a bilayer of H-WSeTe (Te-W-Se from the bottom) on H-WSeTe (Se-W-Te from the bottom) in AbA BaB stacking, sites lettered from the bottom, anions in capitals; rev-vdW-DF2 (remark: not checked against measurements); interlayer shear mode (SM) frequency for rigid layers 17.6 1/cm; interlayer breathing mode frequency in the rigid-layer approximation 24.9 1/cm
bilayer CdBr2 (parallel, AbC BcA stacking), stacking written from the bottom layer up, anion sites capitalized; rev-vdW-DF2 (remark: not checked against measurements); interlayer shear mode (SM) frequency for rigid layers 12.3 1/cm; interlayer breathing mode frequency in the rigid-layer approximation 25.4 1/cm